Within HSE06, Ag on Ti's site in tetragonal SrTiO3 (space group I4/mcm) (charge -1, spin 1, about C1 symmetry) (remark: some of the distortion may be the host's own) is found to have a total spin population on the Ag atoms of 0.88 electrons, a total spin population on the O atoms of 1.02 electrons, a total spin population on the Sr atoms of -0.02 electrons and a total spin population on the Ti atoms of 0.12 electrons.
An interstitial Ag atom in m-HfO<sub>2</sub> (charge 0, spin 1/2, about C1 symmetry) was studied in r²SCAN on HSE06 geometries (remark: this charge is never the stable one), where its total spin population on the Ag atoms equals 0.21 electrons, its total spin population on the Hf atoms equals 0.39 electrons and its total spin population on the O atoms equals 0.40 electrons.
Within DD-PBE0 on HSE06 geometries, Ag substituting for Si in zinc-blende GeSi (an ordered alloy, charge +1, spin 1, about Cs symmetry) is found to have a total spin population on the Ag atoms of 0.26 electrons, a total spin population on the Ge atoms of 1.18 electrons and a total spin population on the Si atoms of 0.57 electrons.
The Ag-Si pair (Ag<sub>Zn</sub>–Si<sub>Zn</sub>) in OZn (charge +2, spin 1/2, about C1 symmetry) was studied in DD-PBE0 on HSE06 geometries, where its total spin population on the Ag atoms equals 0.41 electrons, its total spin population on the O atoms equals 0.56 electrons, its total spin population on the Si atoms equals 0.00 electrons and its total spin population on the Zn atoms equals 0.03 electrons.